DFT results

According to DFT-HSE06, a tantalum substitutional on gallium (Ta_Ga) in alpha-gallium nitride (charge +1, spin 1/2, about Cs symmetry, nucleus: Ga with 4 N at 1.92 to 1.96 Å, 3.27 Å from the atom with the most spin, mean of 2 alike) (remark: the isotropic part lacks core polarization) has a smallest-magnitude principal value of the ⁶⁹Ga hyperfine tensor of 127 MHz, a ⁶⁹Ga A-tensor eigenvalue of intermediate magnitude of 127 MHz and a largest-magnitude principal value of the ⁶⁹Ga hyperfine tensor of 142 MHz.
At the DFT-HSE06 level, a sulfur–vacancy defect pair (S_O–Vac_O) in β-gallium oxide [No. 12] (charge +1, spin 1/2, on the O site with 3 Ga at a mean 1.91 Å and the O site with 3 Ga at a mean 1.91 Å, about C1 symmetry, nucleus: Ga with 5 O at 1.93 to 2.09 Å and 1 S at 2.37 Å, 4.5 Å from the atom with the most spin) (remark: this charge is never the stable one; the isotropic part lacks core polarization) shows a smallest-magnitude principal value of the ⁶⁹Ga hyperfine tensor of 114 MHz, a ⁶⁹Ga A-tensor eigenvalue of intermediate magnitude of 115 MHz and a largest-magnitude principal value of the ⁶⁹Ga hyperfine tensor of 127 MHz.